Simulation summary

barium vanadium oxide (Ba12V4O19) (C2/m, No. 12) was studied in r2SCAN+U, where its Vzz at the V nucleus equals 3.63 ×10²¹ V/m², its EFG asymmetry (V) equals 0.08, its V quadrupolar coupling constant CQ (absolute value) equals 4.56 MHz and its highest-frequency V NQR line equals 0.976 MHz.